{"formula": "Zn3STe2", "sg": "#156", "xc": "DFT (PBEsol)", "formation enthalpy [eV per atom]": -0.48}
{"formula": "In3Ga2AlSb6", "sg": "C222", "xc": "r2SCAN meta-GGA", "atomic volume [Å3/atom]": 32.0}
{"formula": "GaAlN2", "sg": "#156", "case": "-3.6% biaxial strain in the (0001) plane, other dimensions held", "xc": "HSE06@PBE", "computed direct band gap [eV]": 4.197}
{"formula": "monoclinic GaAlO3", "sg": "C2/m", "case": "+1.6% uniaxial strain along [100]", "xc": "DFT (PBEsol)", "effective mass of electrons [m_0]": 0.31}
{"formula": "minrecordite CaZnC2O6", "xc": "DFT (PBEsol)", "computed direct band gap [eV]": 4.977}
{"formula": "GeTiO3", "sg": "#148", "xc": "MACE-MPA-0 (machine-learned potential)", "remark": "without LO-TO splitting", "highest optical phonon frequency at Γ [1/cm]": 654}
{"formula": "TaSiC2", "sg": "#160", "case": "-2.4% uniaxial strain along [1-100]", "xc": "DFT (PBE)", "average DOS within approximately ±0.2 eV of the Fermi level [states/eV per atom]": 0.403, "average v_F [10⁵ m/s]": 3.531, "strain-induced change in total energy [meV atom⁻¹]": 7.951, "uniaxial tensile stress (negative in compression) [GPa]": -8.068}
{"formula": "Ga4Se3S", "sg": "#156", "case": "-4.5% biaxial strain in the (0001) plane", "xc": "rev-vdW-DF2", "harmonic mean of the directional hole effective masses [m_0]": 0.367, "strain-induced change in total energy [meV atom⁻¹]": 39.66, "average in-plane stress (σ_xx + σ_yy)/2 (tensile > 0) [GPa]": -6.189}